α-Ge, substitutional Cr atom (Cr_Ge) by r2SCAN with HSE06 band edges (remark: an unsure finite-size correction; this method missed its lab check on levels) → ZPL position for electron capture by a center of charge 0 0.41 eV
h-BN, substitutional Sn on the B site (Sn_B) by r2SCAN+rVV10 with HSE06 band edges (remark: this method missed its lab check on levels) → ZPL position for electron capture by a center of charge 0 2.79 eV, Franck–Condon shift for electron capture at charge 0 0.86 eV, average phonon energy for electron capture in charge state 0 75 meV, classical ΔE_b for nonradiative electron capture at charge 0 1.08 eV, PL band width W(300 K) for electron capture by the 0 state 0.63 eV
YAG (Y₃Al₅O₁₂) [Ia3̄d, #230], Na at an interstitial site (Naᵢ) by DFT-HSE06 (remark: a lower state may be missing; the carriers may be the host's own; this method missed its lab check on levels) → zero-phonon line for hole capture in charge state 0 5.99 eV, reorganisation energy λ for hole capture by a centre of charge 0 1.07 eV, avg. phonon energy (h⁺ capture at q = 0) 61 meV, lower limit on the Huang–Rhys factor for hole capture by a center of charge 0 17.6, classical barrier for nonradiative hole capture in charge state 0 5.68 eV, photoluminescence peak energy for radiative recombination of a valence-band hole with the defect in charge state 0 4.92 eV
2H-WS₂ [P6₃/mmc, #194], substitutional Pb on the W site (Pb_W) by r2SCAN+rVV10 with HSE06 band edges → zero-phonon line for hole capture in charge state -2 1.04 eV, reorganisation energy λ for hole capture by a centre of charge -2 0.04 eV, emission FWHM at 300 K for hole capture in charge state -2 0.11 eV
anatase TiO₂, Co at an interstitial site (Coᵢ) by DFT-HSE06 (remark: a lower state may be missing; this method missed its lab check on levels) → zero-phonon line for hole capture in charge state +2 2.03 eV, reorganisation energy λ for hole capture by a centre of charge +2 1.40 eV, avg. phonon energy (h⁺ capture at q = +2) 63 meV, lower limit on the Huang–Rhys factor for hole capture by a center of charge +2 22.1, classical barrier for nonradiative hole capture in charge state +2 0.07 eV
zinc-blende SiC, substitutional Pt on the C site (Pt_C) by DD-RSH-CAM (remark: a charge may not be stable) → zero-phonon line for hole capture in charge state +1 1.97 eV, reorganisation energy λ for hole capture by a centre of charge +1 0.38 eV, avg. phonon energy (h⁺ capture at q = +1) 56 meV, classical barrier for nonradiative hole capture in charge state +1 1.64 eV, photoluminescence peak energy for radiative recombination of a valence-band hole with the defect in charge state +1 1.58 eV, emission FWHM at 300 K for hole capture in charge state +1 0.39 eV
B-Ta₂O₅ [C2/c, #15], substitutional Ru on the Ta site (Ru_Ta) by DFT-HSE06 → ZPL position for electron capture by a center of charge 0 2.41 eV, Franck–Condon shift for electron capture at charge 0 0.79 eV, average phonon energy for electron capture in charge state 0 90 meV, lower-bound Huang-Rhys factor for capture of an electron by the defect with charge 0 8.8, classical ΔE_b for nonradiative electron capture at charge 0 0.83 eV, peak emission energy E_em for electron capture at charge 0 (if radiative) 1.62 eV
monoclinic YAl₃N₄ [Cm, #8], substitutional Zn on the Y site (Zn_Y), chemically ordered alloy by DD-RSH-CAM (remark: this method missed its lab check on levels) → ZPL position for electron capture by a center of charge 0 2.68 eV, Franck–Condon shift for electron capture at charge 0 0.80 eV, average phonon energy for electron capture in charge state 0 67 meV, lower-bound Huang-Rhys factor for capture of an electron by the defect with charge 0 12.1, classical ΔE_b for nonradiative electron capture at charge 0 1.09 eV, peak emission energy E_em for electron capture at charge 0 (if radiative) 1.88 eV
zinc-blende GaAs [F-43m], Rh on Ga's site by DD-RSH-CAM → ZPL position for electron capture by a center of charge +1 1.18 eV
ferroelectric LiNbO₃, substitutional N on the O site (N_O) by r2SCAN with HSE06 band edges (remark: this method missed its lab check on levels) → ZPL position for electron capture by a center of charge 0 3.02 eV, Franck–Condon shift for electron capture at charge 0 1.20 eV, average phonon energy for electron capture in charge state 0 64 meV, lower-bound Huang-Rhys factor for capture of an electron by the defect with charge 0 18.9, classical ΔE_b for nonradiative electron capture at charge 0 0.68 eV, PL band width W(300 K) for electron capture by the 0 state 0.71 eV
alpha-AlF₃, substitutional As on the F site (As_F) by DFT-HSE06 → zero-phonon line for hole capture in charge state 0 5.38 eV, reorganisation energy λ for hole capture by a centre of charge 0 1.53 eV, avg. phonon energy (h⁺ capture at q = 0) 64 meV, lower limit on the Huang–Rhys factor for hole capture by a center of charge 0 23.9, classical barrier for nonradiative hole capture in charge state 0 2.42 eV, photoluminescence peak energy for radiative recombination of a valence-band hole with the defect in charge state 0 3.85 eV
CaF2 [Fm-3m], interstitial N by r2SCAN with HSE06 band edges (remark: a lower state may be missing) → zero-phonon line for hole capture in charge state -1 4.78 eV, reorganisation energy λ for hole capture by a centre of charge -1 1.52 eV, emission FWHM at 300 K for hole capture in charge state -1 0.75 eV
β-Si3N4 [P63/m], B on N's site, on the 2c site with 3 Si neighbours at a mean 1.73 Å by r2SCAN with HSE06 band edges → zero-phonon line for hole capture in charge state -1 3.58 eV, reorganisation energy λ for hole capture by a centre of charge -1 0.95 eV, avg. phonon energy (h⁺ capture at q = -1) 76 meV, lower limit on the Huang–Rhys factor for hole capture by a center of charge -1 12.5, classical barrier for nonradiative hole capture in charge state -1 1.81 eV, emission FWHM at 300 K for hole capture in charge state -1 0.67 eV
cubic SrTiO₃ [Pm3̄m, #221], substitutional W on the Sr site (W_Sr) by r2SCAN with HSE06 band edges + a polaron self-interaction correction (remark: a charge may not be stable) → zero-phonon line for hole capture in charge state +3 2.58 eV, reorganisation energy λ for hole capture by a centre of charge +3 0.92 eV, avg. phonon energy (h⁺ capture at q = +3) 68 meV, lower limit on the Huang–Rhys factor for hole capture by a center of charge +3 13.5, classical barrier for nonradiative hole capture in charge state +3 0.74 eV, emission FWHM at 300 K for hole capture in charge state +3 0.64 eV
rutile SnO2 [P42/mnm], B on Sn's site by DFT-HSE06 (remark: not checked against measurements) → ZPL position for electron capture by a center of charge 0 1.46 eV, Franck–Condon shift for electron capture at charge 0 1.20 eV, average phonon energy for electron capture in charge state 0 62 meV, lower-bound Huang-Rhys factor for capture of an electron by the defect with charge 0 19.6, classical ΔE_b for nonradiative electron capture at charge 0 0.01 eV
wurtzite ZnO, substitutional Pd on the Zn site (Pd_Zn) by r2SCAN with HSE06 band edges → zero-phonon line for hole capture in charge state 0 1.45 eV, reorganisation energy λ for hole capture by a centre of charge 0 0.67 eV, avg. phonon energy (h⁺ capture at q = 0) 38 meV, lower limit on the Huang–Rhys factor for hole capture by a center of charge 0 17.7, classical barrier for nonradiative hole capture in charge state 0 0.22 eV, emission FWHM at 300 K for hole capture in charge state 0 0.48 eV